| Crystal | System | Functional | Remark | ETS − EIS, with the reactants adsorbed separately as the initial state [eV] |
|---|---|---|---|---|
| cyclo[CH(O)CHCHCHCH]_ad + O_ad → cyclo[CCHCH(O)CHCH]_ad + OH_ad on the (100) surface of Ir | - | optB88-vdW//rev-vdW-DF2 | the same calculation in rev-vdW-DF2 missed its lab check; the barrier may be too low, as DFT didn't follow the whole path | 1.27 |
| elementary step MoOF4* + Al* ⟶ MoOF3* + AlF* on Al-precovered Mo(110) at 14.3 Al per nm² | slab cell with a surface area of 1.12 nm² | RPBE//rev-vdW-DF2 | an adsorbed state may be short-lived; it may split as it lands; the saddle has no imaginary mode on a rigid slab | 0.61 |
| reaction Ru(CH2CHCH2)2(cod)* + H* → Ru(CH2CHCH2)(cod)* + CH3CHCH2* on Ru(0001) precovered with 10.1 H per nm² | 1.59 nm² cell, cod: 1,5-cyclooctadiene | r2SCAN+rVV10//rev-vdW-DF2 | the same calculation in rev-vdW-DF2 missed its lab check on clean surfaces' barriers; the search may have missed a lower arrangement of the layer; only an estimate, as no saddle converged | 1.37 |
| elementary step Rh(CH2CHCH2)3* + O* ⟶ Rh(CH2CHCH2)2(CH2CHCH)* + OH* on O-precovered Rh(211) at 7.9 O per nm² | slab cell with a surface area of 1.78 nm² | RPBE//rev-vdW-DF2 | the layer rearranges into a higher form than its reference, and a lower one may exist; the barrier may be far too high, as the path may not begin at the reactant's lowest pose | 1.62 |
| the reaction Al(CH3CH(CH2)CH3)3* + CuI* → Al(CH3CH(CH2)CH3)3I* + Cu* on Al/Cu-terminated θ-CuAl2(101) | - | RPBE//rev-vdW-DF2 | only an estimate, as no saddle converged | 0.28 |